Cu$_{2}$AlInO$_{4}$ (space group P3m1, trigonal), (1,1) superlattice; DFT (PBE); density of states within about 0.4 eV of the Fermi level 0.506 states/eV per atom; spin polarisation near the Fermi level -12.01 %; largest spin moment on one atom 0.376 μB
Mo$_{2}$W$_{2}$SeTe$_{7}$ (space group Pm, monoclinic), (2,2) superlattice; DFT (PBE) (remark: doubtful: it includes the strain energy of another functional's geometry); energy of formation -0.22 eV/atom
ZrSnSSe$_{3}$ (space group P3m1, trigonal), (1,1) superlattice; PBE+D3(BJ); mean electron mass 0.41 m_e
tungsten disulphide, two-dimensional crystal, bilayer, 180° twist, S on top of S; r²SCAN+rVV10+SOC; ionization energy 5.68 eV
MnFeCo$_{2}$Pd$_{2}$Ni$_{2}$ (space group Pmmm, orthorhombic), (1,1) superlattice; r²SCAN+rVV10; net moment 1.56 μB/atom
ScVSiGe (space group P21), 2 + 2 superlattice; PET-OMAD-S (machine-learned potential); volume 15.5 Å³/atom
Nb$_{4}$AsP$_{3}$ (space group Cm, monoclinic); MACE-MPA-0 (machine-learned potential); bulk modulus 203 GPa
HfTiNb$_{2}$N$_{4}$ (space group P2/m, monoclinic); DFT (r2SCAN); calculated band gap 0.00 eV